DFT results

Calculations on the band of the Si-O stretch of OH bonded to Hf and Si (mixed with the motion of the slab's own bonds; one mode per cell) at the reacting site before the step O-H* + (O)2HfCl2* → (O)3HfCl* + HCl (earlier: HfCl4 binds at O-H and loses Cl as HCl, then the grafted group loses Cl as HCl to another O-H) on amorphous SiO2 with 4.1 OH/nm² (1.5 nm² surface cell) with DFT-PBEsol (remark: not checked against measurements; one small patch, and a learned potential made the glass; rough, from few k-points) yield an infrared intensity per cell, sum of the two in-plane polarizations of 350 km/mol.
Calculations on the band of the skeletal bend at Ru bonded to C and 9 Ru (mixed with the skeletal bend at CH2 bonded to C and three Ru; antisymmetric Ru-C stretch of CH2 bonded to C and three Ru; one mode per cell) at the reacting site before the step Et* + H* → C2H6 (earlier: C2H6 dissociates at a bond to H) on clean Ru(0001) (1.0 nm² surface cell) with r2SCAN+rVV10 (remark: not checked against measurements) yield a surface-normal component of the infrared intensity per cell of 0.0 km/mol.
Calculations on the band of the O-C stretch of CH3 bonded to O (mixed with the rock of CH3 bonded to O; the higher in wavenumber of 2 such; one mode per cell) at the reacting site after the step O-H* + Hf(OMe)4 → O-Hf(OMe)3* + MeOH on hydroxylated m-HfO2(-111) with 2.3 terminal and 2.3 bridging OH groups per nm² (1.3 nm² surface cell) with r2SCAN+rVV10 (remark: not checked against measurements; the product may have lower forms) yield a surface-normal component of the infrared intensity per cell of 250 km/mol.
With r2SCAN+rVV10, we obtain for the band of the symmetric Si-C stretch of CH3 bonded to Si (mixed with the bend of NH bonded to two Si; one mode per cell) at the reacting site after the step N-H* + SiMe3(NMe2) → N-SiMe3* + HNMe2 on Si(100)-(2×1), with one NH2 and one H on each dimer, and every NH2 on the same side of the row (1.2 nm² cell) (remark: not checked against measurements; this method's intensities are noisy on Si and Ge, and weak ones by twofold or more; the product may have lower forms) a surface-normal component of the infrared intensity per cell of 0.1 km/mol.